Crystal & Method & Remark & 0 K thermochemical limit for the reaction [eV] \\
\hline
dissociative electron attachment to gas-phase GeH2(C2H4) producing GeH2⁻ and C2H4 & B2GP-PLYP-D3(BJ)//ωB97X-D3(BJ) & not checked against measurements & -0.25 \\
the gas-phase dissociative electron attachment e⁻ + GaMe2(NH2) → GaMe(NH2)⁻ + CH3 & ωB97M-V//ωB97X-D3(BJ) & not checked against measurements & 2.12 \\
gas-phase dissociative ionization e⁻ + AlH(OEt) → AlH⁺ + OEt + 2 e⁻ & B2GP-PLYP-D3(BJ)//ωB97X-D3(BJ) & not checked against measurements; a structure keeps a stray imaginary mode & 11.60 \\
the gas-phase dissociative electron attachment e⁻ + Te(NH2)(NEtMe) → Te(NEtMe)⁻ + NH2 & CCSD(T)//ωB97X-D3(BJ) & not checked against measurements & 0.53 \\